Calculated properties

## diamond cubic elemental silicon (#227), Hf_{i} defect, charge 0, spin 1, about C3v symmetry, nucleus: Si with 4 Si at 2.33 to 2.35 Å, 4.54 Å from the atom with the most spin, mean of 6 alike
PBEsol on HSE06 geometries results
remark: the ground state is unsure; sensitive to the k-mesh; the isotropic part lacks core polarization
²⁹Si isotropic hyperfine coupling constant: -11.9 MHz
²⁹Si anisotropic hyperfine parameter b (with A∥ = a + 2b): -0.11 MHz